Crystal, Space group, System, Theory, Harmonic mean of the directional hole effective masses [mₑ]
triclinic C18H14O2S2, P-1, at 2 gigapascals, r2SCAN+D3(BJ), 1.344